Q: What does DFT-r2SCAN give for Ga2CoHf6 (space group P-62m) (remark: the magnetic order is undecided)?
A: The highest magnetic moment on any atom is 0.08 Bohr magnetons, the μ0M is 0.02 T and the magnitude of the spin polarization at the Fermi level is 13 %.